Calculated properties

According to transition-state theory on r2SCAN+rVV10 (no better than guessing on published processes), the initial uptake of SiCl4 with no inhibitor on bare Si(100), with buckled dimers (p(2×2)) versus dried amorphous SiO2, with strained, exposed Si and 1.4 free OH per nm² (P_prec = 10 Pa) (remark: this method missed its lab check on sticking probabilities; first steps on ideal surfaces, not a film's selectivity; one patch of a glass that a learned potential made; the limits are for a further step that takes 1 s or no time; the slab has a lower form; this approach missed its lab check on selectivity; uptake on bare Si may be too low) has a lower limit of the log10 uptake rate ratio (bare Si to dried SiO₂) at 400 °C of 1.9, a lower limit of the log10 uptake rate ratio (bare Si to dried SiO₂) at 500 °C of 1.9, a lower limit of the log10 uptake rate ratio (bare Si to dried SiO₂) at 600 °C of 1.7, an upper bound of the log10 uptake rate on bare silicon relative to dried SiO₂ at 400 °C of 3.4, an upper bound of the log10 uptake rate on bare silicon relative to dried SiO₂ at 500 °C of 4.1 and an upper bound of the log10 uptake rate on bare silicon relative to dried SiO₂ at 600 °C of 3.7.